ωB97M-V/C-PCM//B3LYP-D4 predicts that the aqueous oxidation of the Ga-As bond of GaCl2(H2O)-AsH2 (a cluster model of GaAs) by Br2 (3 further explicit waters, etchant at 1 mol/L, multistep oxidation) (remark: this method missed its lab check; no saddle was found, so a constrained structure stands in for it; includes the metal's uptake of water; the metal may hold too few waters) has a TS3 free energy relative to the reactants at infinite separation (As-Br bond-forming step with H transfer, T = 25 °C) of -39.4 kJ/mol.
r²SCAN-D4/SMD//B3LYP-D4 gives Si-N bond breaking by acid hydrolysis (H3O⁺ in water, Si3N4 cluster model Si(NH2)F2-NH2) (3 additional explicit H₂O, etchant at 1 mol L⁻¹, associative reaction path) (remark: this method missed its lab check; in ωB97M-V/SMD it lies below a neighboring minimum, so is no barrier from that side) a Gibbs free energy of TS3 (H transfer) relative to the separated reactants at 25 °C of -42.3 kJ/mol.
PBE0-D3(BJ)/SMD//B3LYP-D4 gives the scission by HF(aq) with H3PO4(aq) of the Si–N bond in the Si(NH2)2(OH)-NHSiH3 cluster model of SiN_x (associative route in 1 M pre-associated etchant with 3 extra explicit solvent waters) (remark: this method missed its lab check; in ωB97M-V/SMD it lies below a neighboring minimum, so is no barrier from that side) a ΔG(separated reactants → TS3) at 25 °C with 2 H transfers in TS3 of -73.7 kJ/mol.
PBE0-D3(BJ)/SMD//B3LYP-D4 gives the aqueous wet-etch step in which two HF together break the Ga-N bond of the GaN model Ga(OH)2(H2O)-NHGa(OH)2(H2O) (with 3 extra waters treated explicitly, 1 mol L⁻¹ preassembled etchant, metal first coordinates the incoming group) (remark: this method missed its lab check; no saddle was found, so a constrained structure stands in for it; includes the metal's uptake of water; the metal may hold too few waters; forms with a further bridge, which can be much lower, were left out) a ΔG‡ for Ga-N cleavage with H transfer via TS3 measured from the separated reactants at 25 °C of 14.2 kJ/mol.
LC-ωPBE-D3(BJ)/SMD//B3LYP-D4 gives the reaction in which aqueous H2O2 retains its O–O bond while splitting the Zr–N bond of a Zr(OH)3-NHZr(OH)3 cluster mimicking an oxidized zirconium nitride surface (3 added explicit waters, c(etchant) = 1 mol/L, via initial addition of the new group to the metal) (remark: this method missed its lab check; in ωB97M-V/SMD it lies below a neighboring minimum, so is no barrier from that side; includes the metal's uptake of water; the metal may hold too few waters; forms with a further bridge, which can be much lower, were left out) a TS3 free energy relative to the reactants at infinite separation (Zr-O bond-forming step with H transfer, T = 25 °C) of -158.5 kJ/mol.
LC-ωPBE-D3(BJ)/SMD//B3LYP-D4 predicts that the reaction in which aqueous H2O2 retains its O–O bond while splitting the Ti–N bond of a Ti(OH)3-NHTi(OH)3 cluster mimicking an oxidized titanium nitride surface (3 added explicit waters, c(etchant) = 1 mol/L, via initial addition of the new group to the metal) (remark: this method missed its lab check; in ωB97M-V/SMD it lies below a neighboring minimum, so is no barrier from that side; includes the metal's uptake of water; the metal may hold too few waters; forms with a further bridge, which can be much lower, were left out) has a TS3 free energy relative to the reactants at infinite separation (Ti-O bond-forming step with H transfer, T = 25 °C) of -19.5 kJ/mol.
r²SCAN-D4/SMD//B3LYP-D4 predicts that H3PO4-induced Sn–O bond scission in Sn(OH)3-OSi(OH)3 (a cluster representing tin silicate) in water (3 added explicit waters, c(etchant) = 1 mol/L, via initial addition of the new group to the metal) (remark: this method missed its lab check; the vibrations don't confirm a saddle; includes the metal's uptake of water; the metal may hold too few waters; forms with a further bridge, which can be much lower, were left out) has a free energy of the third transition state (Sn-O bond breaking) with respect to the isolated reactants at 25 °C of -27.3 kJ/mol.
PBE0-D3(BJ)/SMD//B3LYP-D4 gives the aqueous SiH2(SiH3)-H + OH⁻ reaction (Si-H cleavage, Si cluster model) (3 additional explicit H₂O, etchant at 1 mol L⁻¹, associative reaction path) (remark: this method missed its lab check; in ωB97M-V/SMD it lies below a neighboring minimum, so is no barrier from that side) a Gibbs free energy of TS3 (H transfer) relative to the separated reactants at 25 °C of 48.1 kJ/mol.